Crystal  Space group  System  Functional  Remark  Result
Ta3B2  P4/mbm  fluorine incorporated on the boron sublattice (F_B), 1 in 12  GGA-PBEsol  -  density of electronic states g(E) within roughly 0.4 eV on either side of the Fermi level 0.289 states/eV per atom
CaIrO3  Cmcm  (110) surface, 6.0 Å film  BLYP  doubtful: it includes the strain energy of another functional's geometry  surface energy σ 1.26 J m⁻²